Within r2SCAN, a Zn atom (bonded to 4 O; to 5 O without the defect; 2.24 Å from the defect) at an O vacancy (charge 0; the missing O was bonded to 2 In and 1 Zn; nearest metals In at 1.6 Å, In at 1.7 Å, Zn at 2.2 Å, Ga at 3.2 Å and Zn at 3.3 Å) in amorphous InGaZnO4 of low density (5.24 g/cm³) (remark: such values missed their lab check; a learned potential made the glass) is found to have a zinc-67 quadrupolar coupling C_Q of 25.4 MHz and a quadrupolar asymmetry parameter ηQ of 0.23.

An O atom (in OH; bonded to H, and to 2 Mo of the surface) of reacted MeSO3H (split into CH3OS (on Mo), O (on Mo) and OH (on Mo)) on bare Mo(110) (coverage 0.89 per nm²) was studied in r2SCAN ΔSCF on r2SCAN+rVV10 geometries (remark: not checked against measurements; other products may be lower), where its core-level O 1s binding-energy shift (relative to O bonded to H and S in gaseous MeSO3H, after adding the adsorbate-free surface's work function) equals -4.33 eV, its initial-state part of the O 1s shift (relative to O bonded to H and S in gaseous MeSO3H, after adding the adsorbate-free surface's work function) equals -0.52 eV and its final-state (screening) part of the O 1s shift (relative to O bonded to H and S in gaseous MeSO3H, after adding the adsorbate-free surface's work function) equals -3.81 eV.

Within PBE0-D3(BJ)//ωB97X-D3(BJ), the gas-phase bond fission of PH₂(NH₂) yielding PH(NH₂) + H (remark: not checked against measurements; a structure keeps a stray imaginary mode) is found to have a bond strength (BDE, 0 K) of 3.04 eV.

Within binary-encounter-Bethe (BEB) theory on Hartree-Fock orbitals with an ωB97M-V threshold, gaseous PdCpF (name: (cyclopentadienyl)fluoropalladium) (remark: not checked against measurements; Hartree-Fock's electronic state may differ from DFT's; a ground state's spin is unsure) is found to have a total ionization cross section at an incident electron energy of 10 eV of 0.318 Å², a total ionization cross section at an incident electron energy of 12 eV of 0.885 Å², a total ionization cross section at an incident electron energy of 15 eV of 1.88 Å², a total ionization cross section at an incident electron energy of 20 eV of 4.69 Å², a total ionization cross section at an incident electron energy of 30 eV of 9.41 Å² and a total ionization cross section at an incident electron energy of 50 eV of 13.8 Å².

A Ga atom (neighbours O at 1.82, 1.86 and 1.96 Å; H at 1.61 Å; nearest metal Ga at 2.86 Å; 1.61 Å from the defect) at interstitial H (charge -1; as H on metal; nearest metals Ga at 1.6 Å, Ga at 2.0 Å, Ga at 2.8 Å, In at 3.2 Å and In at 3.2 Å) in amorphous oxide of In and Ga in the atomic ratio 1:1 was studied in LAK on r2SCAN geometries (remark: such values missed their lab check; a learned potential made the glass; usually not the lowest form at this charge), where its NQCC C_Q for Ga-71 equals 25.1 MHz and its quadrupolar asymmetry parameter ηQ equals 0.75.

the gas-phase ion-pair formation e⁻ + Ir(CO)(PF3) → Ir(CO)⁺ + PF3⁻ + e⁻ was studied in CCSD(T)//ωB97X-D3(BJ) (remark: not checked against measurements), where its reaction threshold energy from thermochemistry at 0 K equals 10.95 eV.

A vacancy of O next to a vacancy of O in monoclinic ZrO2 (P21/c) (charge +1, spin 1/2, on the O site with 4 Zr at a mean 2.21 Å and the O site with 3 Zr at a mean 2.09 Å, about C1 symmetry, nucleus: Zr with 7 O at 2.06 to 2.27 Å, 3.41 Å from the atom with the most spin) was studied in HSE06 (remark: hardly checked against measurements for such a metal; much of the isotropic part may be the PAW potential's error; the isotropic part is numerically unsure by about 3 MHz; the orbital term is left out, and may be large; the isotropic part lacks core polarization), where its ⁹¹Zr hyperfine interaction tensor eigenvalue closest to zero equals -6.33 MHz, its A(⁹¹Zr) principal value (middle in magnitude) equals -6.88 MHz and its largest-magnitude principal value of the ⁹¹Zr hyperfine tensor equals -7.73 MHz.

The H-N pair (Hᵢ–N_{P}) in zinc blende InP (energetically preferred configuration in each charge state) was studied in HSE06, where its minimum principal component of the elastic dipole tensor for q = 0 (positive = expansive) equals -6.2 eV, its intermediate eigenvalue of the elastic dipole tensor in charge state 0 (positive for lattice expansion) equals -6.2 eV and its largest principal value of the elastic dipole tensor in charge state 0 (positive for lattice expansion) equals 4.3 eV.

the Σ11 (332)[1-10] symmetric tilt grain boundary in diamond-cubic Ge was studied in r2SCAN (remark: not checked against measurements; may depend on the cell's size), where its grain boundary energy per unit area equals 0.363 J m-2 and its grain boundary excess volume per unit area equals 0.04 Å.

An O atom (in C10H12HfLaO3; bonded to Hf and La; accepting an H bond from O) of the adsorbed product of the step Hf-O-H* + LaCp3 → Hf-O-La(C5H5)2* + CpH (earlier: HfCl4 binds at O-H and loses Cl as HCl, then H2O replaces the grafted group's Cl with OH, releasing HCl (three times)) on silanol-terminated SiO₂ (α-cristobalite, (101) face) with 4.9 single ≡Si–OH sites per nm² (adsorption density 0.61 nm⁻²) was studied in r2SCAN+rVV10 (remark: the product may have lower forms), where its O–Hf bond length equals 1.94 Å, its O–La bond length equals 2.30 Å, its H···A hydrogen-bond length (accepted from O) equals 1.69 Å and its height above the topmost non-hydrogen atom of the adsorbate-free surface equals 1.3 Å.

Within HSE06, Sn_Ga-H complex near the a-Al₂O₃/a-InGaZnO₄ interface (2.5 Å from interface 1 on the amorphous InGaZnO₄ side) (remark: one site in one model) is found to have a net spin magnetic moment in charge state 0 of 0.00 μB.

Within rev-vdW-DF2, PH₃ adsorbed on the Si-terminated NiSi₂(111) surface is found to have a minimum adsorbate–surface P–Si distance of 2.33 Å and an intra-adsorbate P–H bond length of 1.42 Å.

A C atom (bonded to H, O and 2 C) of intact adsorbed AlMe2(OiPr) on pristine (001) facet of C54-type TiSi₂ (adsorption density 0.64 nm⁻²) was studied in r2SCAN on r2SCAN+rVV10 geometries (remark: the thin slab distorts; the surface is metastable, as it has a lower form; a bond of the surface opens), where its atoms-in-molecules (AIM) charge on C in the ground state equals 0.46 e, its final-state partial charge on C from Bader analysis, including the charge of the core hole equals -0.58 e and its core-hole-induced increase in the adsorbate's Bader electron count (overestimates CT) equals 0.42.

the aqueous species HfCl₃(H₂O)₅⁺ (dodecahedral geometry, singlet state) was studied in B3LYP-D4/C-PCM with no outer waters, where its max. harmonic vib. freq. equals 3817 cm^-1.

Within r2SCAN, Heusler Cu₂InLu (#225) (remark: not checked against measurements) is found to have a λ of 0.325, a transport lambda from the Eliashberg transport spectral function, 2∫α²_trF(ω)/ω dω of 0.350 and an ωln (log-averaged phonon frequency) of 10.9 meV.

A Fe atom occupying a Ga lattice site in GaSb-I was studied in HSE06 (remark: a further charge may be stable; this method missed its lab check), where its maximum stable charge state, q_max equals 0.00 e and its lowest value of q among the stable charge states equals -1 e.

Within HSE06, a Ga dangling bond (backed by three As) with Si in place of the Ga near the interface of Al2O3 on In0.5Ga0.5As(110) (0.8 Å into In₀.₅Ga₀.₅As from interface 2, bottom In₀.₅Ga₀.₅As (110) face / Al₂O₃) (remark: one site in one model; a hybrid's energy for a metal is a doubtful reference; not checked against measurements) is found to have a passivation reaction energy (negative if exothermic) exchanging atoms with Si and α-Ga (Fermi level at mid-gap of In0.5Ga0.5As) of 1.33 eV.

gaseous Ni(MeCp)F (name: fluoro(methylcyclopentadienyl)nickel) was studied in PBE0-D3(BJ)//ωB97X-D3(BJ) (remark: not checked against measurements), where its vertical ionization energy equals 8.51 eV and its adiabatic ionization energy (AIE) equals 8.24 eV.

the H-transfer step from adsorbed SiH₂F₂ to the Ru(0001) surface, SiH₂F₂* → SiHF₂* + H* was studied in harmonic transition-state theory on optB88-vdW//rev-vdW-DF2 (remark: the same calculation in rev-vdW-DF2 missed its lab check on barriers; it probably has a faster way to split; no saddle was found on the path; a reactant or product has no intact minimum), where its 300 °C reverse rate constant per site at unit coverages, log10(k/s⁻¹) equals -4.2.

the (21-34) twinning boundary in Ti (hcp) was studied in r2SCAN (remark: this method missed its lab check), where its grain boundary energy per unit area equals 0.786 J m-2 and its interfacial excess volume per unit area equals 0.07 Å.

Within a collision-limit estimate on PBE0-D3(BJ), the gas-phase reaction Ni(CO)3(PMe3) → Ni(CO)3 + PMe3 (remark: not checked against measurements) is found to have an upper bound on log10(k∞/s⁻¹) at 200 °C of 3.1, an upper bound on log10(k∞/s⁻¹) at 300 °C of 5.8 and an upper bound on log10(k∞/s⁻¹) at 400 °C of 7.8.

the gas-phase ligand exchange GeCl4 + Al(CH3)3 → GeCl3CH3 + Al(CH3)2Cl was studied in transition-state theory with Eckart tunneling on CCSD(T)//ωB97X-D3(BJ) (remark: not checked against measurements; its basis overbinds saddles with such heavy atoms, so the barrier is probably too low), where its log10 of the high-pressure-limit rate constant (cm³ molecule⁻¹ s⁻¹) at 100 °C equals -23.1, its log10 of the high-pressure-limit rate constant (cm³ molecule⁻¹ s⁻¹) at 200 °C equals -21.4, its log10 of the high-pressure-limit rate constant (cm³ molecule⁻¹ s⁻¹) at 300 °C equals -20.2 and its log10 of the high-pressure-limit rate constant (cm³ molecule⁻¹ s⁻¹) at 400 °C equals -19.3.

Bis(ethylcyclopentadienyl)ruthenium adsorbed on a full inhibitor layer of aniline (bound by aniline → C6H6N* + ½ H2; 2.0 per nm²) on Co (0001), bare (1.47 nm² supercell) was studied in optB88-vdW//r2SCAN+rVV10 (remark: not checked against measurements; the inhibitors move aside, over an unknown barrier), where its adsorption energy for molecular (undissociated) adsorption, negative if favorable equals -1.29 eV.

The reaction HfCp(NMe2)3 → Hf(C5H5)(NMe2)2* + NMe2* (HfCp(NMe2)3 = (cyclopentadienyl)tris(dimethylamido)hafnium) at a full inhibitor layer of octylphosphonic acid (bound by OctPO3H2 → PC8H18O3* + ½ H2; 5.4 per nm²), less one molecule per cell, on W (110), bare (lateral cell area 1.48 nm², under 10 Pa of gas) was studied in transition-state theory on rev-vdW-DF2//r2SCAN+rVV10 (remark: not checked against measurements; a surface atom is drawn up, over an unknown barrier; from a constrained structure, not a true saddle; the final products' energy is unknown; the inhibitors move aside, over an unknown barrier; the reference layer relaxed to a lower form; with estimated vibrations), where its base-10 logarithm of the per-site net rate in s⁻¹ at 150 °C, assuming no competing reactions equals -113.2, its base-10 logarithm of the per-site net rate in s⁻¹ at 250 °C, assuming no competing reactions equals -93.0 and its base-10 logarithm of the per-site net rate in s⁻¹ at 350 °C, assuming no competing reactions equals -79.2.